DFT results

DD-RSH-CAM gives Nb on Ti's site in tetragonal BaTiO3 (space group P4mm) (remark: further charges may be stable; By its imaginary polar vibration the perfect crystal would distort at 0 K, and these numbers are for the undistorted form) a 300 K emission peak width (FWHM) for capture of a VBM hole by the 0 charge state of 0.73 eV.
r²SCAN predicts that the (101) surface of CsNb(PO4)2 (space group C2/m) (ending in O over O and 2 O, from the bulk band edges) has an electron affinity of 4.75 eV.